DFT results

When the (010) face of Ru2Si in Pnma, orthorhombic is calculated with LDA, the E_vac − EF is 5.10 eV.

We ran PBEsol on the (001) face of ThMg in P4/nmm, tetragonal and found that its E_vac − EF is 3.42 eV.

We ran r2SCAN on the (310) face of Tm2Ru in I4/mcm, tetragonal and found that its E_vac − EF is 2.89 eV.

When the (11-23) surface of YScB4 in P6/mmm is calculated with r2SCAN, the E_vac − EF is 3.22 eV.

We ran r2SCAN+rVV10 on the (0001) face of Y2In in P6_3/mmc, hexagonal and found that its E_vac − EF is 2.88 eV.

We ran r2SCAN on the (130) face of Y2CuSn6 in Cmmm, orthorhombic and found that its E_vac − EF is 4.38 eV.

We ran LDA on the (11-20) face of Co2Ga3 in P-3m1, trigonal (without spin polarization) and found that its E_vac − EF is 4.99 eV.

We ran r2SCAN on the (131) face of Y6C3Te2 in C2/m, monoclinic and found that its E_vac − EF is 2.92 eV.